Calculated properties

[PET-OMat-S (machine-learned potential)] Ag2SiS3 [C2/c]: mean atomic volume = 22.1 Å³/atom
[DFT-HSE06] CaHgO2 [R-3m]: mean atomic volume = 17.6 Å³/atom
[r²SCAN+D3(BJ)] PtSeSO8 [Cm]: mean atomic volume = 13.6 Å³/atom
[DFT-PBEsol] Zn4S3Te [R3m]: mean atomic volume = 21.2 Å³/atom